At the HISS level, a neutral Si vacancy (8-fold site) in Ca2ScPt4Si3 in C222 (30-atom cell) shows a density of states within about 0.4 eV of the Fermi energy of 0.424 states/eV per atom.
According to r²SCAN+SOC, Ga on the Cd site (Ga_Cd) in CdBi2 in I4_122 (1 in 8) has a density of states within about 0.4 eV of the Fermi energy of 0.219 states/eV per atom.
According to DFT (PBEsol), ordered Hf1.5Zr0.5Rh in P4mm has a density of states within about 0.4 eV of the Fermi energy of 0.781 states/eV per atom.
At the HSE06 hybrid DFT level, Sr2CaAl7 in P-4m2 shows a density of states within about 0.4 eV of the Fermi energy of 0.303 states/eV per atom.
According to HSE06 hybrid DFT, Sc4Ni2ZnGa in R-3m has a density of states within about 0.4 eV of the Fermi energy of 0.519 states/eV per atom.
At the r²SCAN+D3(BJ) level, MoAl5 in P6_322 shows a density of states within about 0.4 eV of the Fermi energy of 0.186 states/eV per atom.
At the DFT (PBEsol) level, Zr on the La site (Zr_La) in La2NiCuGe2 in P-6m2 (1 in 8) shows a density of states within about 0.4 eV of the Fermi energy of 0.725 states/eV per atom.
According to r²SCAN+rVV10, Mg3Ir2RhSn3 in P-62m has a density of states within about 0.4 eV of the Fermi energy of 0.407 states/eV per atom.